Calculations on a two-dimensional crystal of LaOAt [P4/nmm] (2-layer-thick film) with HSE06+D3 yield a calculated bandgap of 4.3 eV.

With r²SCAN+SOC, we obtain for the (100) face of ScAuAg [P4/nmm] (film 8.8 angstroms in thickness) a calculated bandgap of 0.0 eV.

Calculations on a thin (001)-oriented layer of TiPdP (around 11 Å in thickness, indices relative to the ordered structure's axes) with HSE06 yield a calculated bandgap of 0.0 eV.

With HSE06, we obtain for Ba2CdAsP [Ima2] a calculated bandgap of 1.4 eV.

Calculations on the (010) surface of Ag5In4 [P-1] (9.1 Å film) with PBEsol yield a calculated bandgap of 0.0 eV.

With HSE12+SOC, we obtain for a two-dimensional crystal of HfZrPtSe6 [Cm] (1L) a calculated bandgap of 1.4 eV.

Calculations on the (100) face of Ti5InBi2 [I4/mcm] (film 10.6 angstroms in thickness) with HSE06 yield a calculated bandgap of 0.0 eV.

With PBEsol, we obtain for the (001) face of RuAs3 [P-1] (film 3.9 angstroms in thickness) a calculated bandgap of 0.0 eV.

Calculations on BaSrMn2F12 [R-3m] with LDA yield a calculated bandgap of 2.0 eV.

With PBEsol+DMFT, we obtain for CaLa2RhS4O2 [P-1] a calculated bandgap of 0.0 eV.

With BLYP, we obtain for the (10-10) face of MgSc2N [P63/mmc] (film 13.9 angstroms in thickness) a calculated bandgap of 0.0 eV.

With HSE06, we obtain for a thin (0001)-oriented layer of Pt3Ag2 (thickness: approx. 12 Å) a calculated bandgap of 0.0 eV.